When Zr2VC3 [P4/mmm] is calculated with PET-OMat-S (machine-learned potential) (remark: without LO-TO splitting), the highest zone-center phonon is 738 cm-1.
When La2ScZrP4 [P2/m] is calculated with HSE06, the density of states within about 0.2 eV of the Fermi level is 0.209 states/eV per atom.